DFT results

HSE predicts that a silver substitutional on magnesium in B1 magnesium oxide (charge +2, spin 1/2, about D4h symmetry, nucleus: Mg with 6 O at 2.05 to 2.17 Å, 3.03 Å from the atom with the most spin, mean of 8 alike) (remark: the sign means little, as η is near 1) has a ²⁵Mg quadrupolar coupling constant CQ of -2.11 MHz and an asymmetry parameter η of 0.99.